Zr4SnTe10 in C2/m by rev-vdW-DF2 => density of states N(E) averaged over approximately EF ± 0.4 eV 0.375 states/eV per atom
orthorhombic WNb2TaS8 in #44, on the lattice of TaNb2WSe8 by DFT (LDA) => density of states N(E) averaged over approximately EF ± 0.4 eV 0.619 states/eV per atom